Simulation summary

formula & space group & case & method & remark & result \\
\hline
Si$_{0.5}$Ge$_{0.5}$(100)-p(2×2) (clean, asymmetric-dimer model) & - & C atom (in C8H13Pt; bonded to 3 C) of reacted Pt(MeCp)Me3 (split into C8H13Pt (on Ge and Si) and CH3 (on Si)), coverage 0.82 per nm² & r²SCAN ΔSCF on r²SCAN+rVV10 geometries & its lab check passed, but had no case like this; one random arrangement of the alloy; other products may be lower; less sure, as electrons probably drifted into a level that the hole pulls down & C 1s binding energy (referenced to the vacuum level of the adsorbate-free surface, calibrated to one measured line) 289.62 eV \\
borophosphosilicate glass (BPSG) with 3 B and 2 P atoms per 14 Si atoms (Si$_{28}$B$_6$P$_4$O$_{75}$ cell) & - & reaction P-O + HBr → P-Br + H-O of one molecule with one P-O bond, at one 1.58 Å bond picked for a low transition state and for a low product, with the attacked P bonded to 4 O, and the leaving O to 1 P and 1 Si at an angle of 137° to the bond & rev-vdW-DF2 on r²SCAN+rVV10 geometries & the same calculation in r2SCAN+rVV10 missed its lab check on reaction energies; the glass is a bond-switching model & E(product) − E(empty glass) − E(free molecule) 0.00 eV \\
Si vacancy with N in place of C beside it near the interface of nitrided SiO2 on the polar faces of 4H-SiC & - & 3.2 Å into the 4H-SiC from interface 1, the Si face, (0001), of 4H-SiC against nitrided SiO2 & HISS & one site in one model; the defect moves or rebonds away from this site; its rebonding leaves an atom further out short of a bond; a broken-symmetry spin state; not checked against measurements & passivation reaction energy (negative if exothermic) exchanging atoms with N2 molecules and graphite (Fermi level at mid-gap of 4H-SiC) -2.70 eV \\
gaseous Pt(CO)4 & - & name: tetracarbonylplatinum & binary-encounter-Bethe (BEB) theory on G0W0 levels//ωB97X-D3(BJ) & not checked against measurements & electron-impact total ionization cross section (TICS) at 70 eV 17.9 Å²; electron-impact total ionization cross section (TICS) at 100 eV 18.1 Å²; electron-impact total ionization cross section (TICS) at 200 eV 15.3 Å²; electron-impact total ionization cross section (TICS) at 500 eV 9.44 Å²; electron-impact total ionization cross section (TICS) at 1000 eV 5.85 Å² \\
periclase (magnesium monoxide) & - & Nb replacing Mg (NbMg), charge +2, spin 1/2, about D4h symmetry & DD-PBE0 on HSE06 geometries & - & combined contribution of all magnesium atoms to the net spin magnetisation 0.01 electrons; combined contribution of all niobium atoms to the net spin magnetisation 0.77 electrons; combined contribution of all oxygen atoms to the net spin magnetisation 0.22 electrons \\
β-gallium sesquioxide & C2/m & complex formed by the Li interstitial and C replacing O (Li$_\text{i}$–C$_\text{O}$), charge 0, spin 1/2, on the O site with 4 Ga at a mean 2.01 Å, about C1 symmetry, nucleus: O with 3 Ga at 1.84 to 1.96 Å, 3.03 Å from the atom with the most spin & DD-PBE0 on HSE06 geometries & this charge is never the stable one & isotropic part of the ¹⁷O hyperfine tensor -20.9 MHz; anisotropic part b of the ¹⁷O hyperfine interaction (A∥ = a$_{iso}$ + 2b) -4.56 MHz; ¹⁷O nuclear quadrupole coupling e²Qq/h 6.75 MHz; Voronoi atomic spin population ρ 0.027 electrons \\
amorphous InGaZnO$_4$ quenched at 3 K/ps & - & O atom (neighbours Ga at 1.80 Å (which has 4 O), Zn at 1.94 Å (4 O), Zn at 1.99 Å (5 O); 3.3 Å from the defect) at an O vacancy (charge 0; the missing O was bonded to 2 In, 1 Ga and 1 Zn; nearest metals Ga at 1.5 Å, Zn at 1.8 Å, In at 2.0 Å, In at 2.5 Å and Zn at 3.3 Å), 1 eV broadening, energy scale calibrated to ZnO's measured peak & r²SCAN with half a core hole & not checked against measurements; a learned potential made the glass & oxygen K-edge photoabsorption cross section at peak 1 of 3 0.94 Mb; cross section at the 2nd of 3 maxima in the O K-edge NEXAFS 1.20 Mb; photoabsorption cross-section σ at the 3rd of 3 O K-edge peaks 0.47 Mb \\
gas-phase dissociative electron attachment e⁻ + VH(vinyl)3 → VH(vinyl)2 + C2H3⁻ & - & - & B2GP-PLYP-D3(BJ)//ωB97X-D3(BJ) & not checked against measurements & 0 K thermochemical threshold energy 1.76 eV \\